* orthorhombic PbO in Pmn2$_1$: r2SCAN+rVV10 (remark: doubtful: two programs disagree under rev-vdW-DF2) Pb-site bond length averaged over the 3 nearest neighbours 2.328 Å
* monoclinic PbCdSr$_4$P$_2$As$_2$ in Pm: DFT-r2SCAN Pb-site bond length averaged over the 3 nearest neighbours 2.812 Å
* monoclinic PbBaS$_2$ in Pm: DFT-r2SCAN Pb-site bond length averaged over the 3 nearest neighbours 2.817 Å